## IrMn [#62]
r2SCAN meta-GGA results
theoretical band-gap energy: 0.0 eV